| formula | space group | case | functional | remark | formation energy [eV/atom] |
|---|---|---|---|---|---|
| BaCaCu2AsSb | Pmma | 1:1 superlattice | rMS-RPBEl | doubtful: it includes the strain energy of another functional's geometry | -0.70 |
| VCuIn | P4/nmm | - | PET-OMat-S (machine-learned potential) | - | 0.06 |
| Ag4PtAu | P-3m1 | 2 + 2 superlattice | DFT-r2SCAN | - | -0.04 |
| HfRuGe | Pnma | - | DFT-PBEsol | - | -0.73 |
| Sr4RhAu | Pmmn | 2:2 superlattice | DFT-PBEsol | - | -0.32 |
| LaAg2Al2 | I4/mmm | - | DFT-r2SCAN | - | -0.38 |
| Y2Co3RuSi4 | P-4m2 | - | AM05 | doubtful: it includes the strain energy of another functional's geometry | -0.91 |
| Sr6Sn2O | P-3m1 | - | SOGGA | - | -1.00 |
| CoIn2 | P4/mmm | - | DFT-PBEsol | - | -0.02 |
| CuPdAu2Ni2Sn4 | P3m1 | 1:1 superlattice | PET-OMat-S (machine-learned potential) | - | -0.18 |
| HfZrInN | P2/c | 2:2 superlattice | MACE-MPA-0 (machine-learned potential) | - | -1.06 |
| Ba2MgCu3P4 | P-4m2 | - | DFT (LDA) | doubtful: it includes the strain energy of another functional's geometry | -0.67 |
| Ti2Pd2SiGe | P21/m | 2:2 superlattice | optB88-vdW | doubtful: it includes the strain energy of another functional's geometry | -0.69 |
| Cr2Co2SiGe | P-6m2 | 3 + 3 superlattice | DFT-PBEsol | - | -0.24 |
| NbRu2Ti | P4/mmm | - | RPA@r2SCAN | - | -0.51 |
| MnNi2Pd2Cu3 | P4mm | 1:1 superlattice | PET-OMat-S (machine-learned potential) | - | -0.08 |
| Ni2MnFe | Pmma | 2:2 superlattice | r2SCAN-L | not the ground state; doubtful: it includes the strain energy of another functional's geometry | 0.01 |
| Zr4Co3Ga | P4/mmm | - | DFT-PBEsol | - | -0.36 |
| Hf3Zr3Pt4Ni2 | P-1 | 2:2 superlattice | r2SCAN+rVV10 | - | -0.94 |
| CuInSeS | Pmm2 | 1 + 1 superlattice | PBEsol+D3(BJ) | - | -0.44 |
| TaNbN2 | Pmma | 1:1 superlattice | WC | doubtful: it includes the strain energy of another functional's geometry | -1.29 |
| Pb3SnSe2Te2 | Cm | - | r2SCAN+rVV10 | doubtful: it includes the strain energy of another functional's geometry | -0.52 |
| Sr2MgH6 | P-3m1 | - | DFT-PBEsol | - | -0.49 |
| ZrTiNi4 | Cmmm | - | DFT-r2SCAN | - | -0.34 |